DFT results

* In₃GaSeS₃ (Pm): HISS+SOC lowest Γ-point phonon frequency excluding acoustic modes (imaginary reported as negative) 46.69 cm⁻¹